Calculated properties

r2SCAN+SOC gives Re substituting for Ti in A15 Ti3Ir (space group Pm-3n) (1 in 24) a substitution energy of -0.45 eV.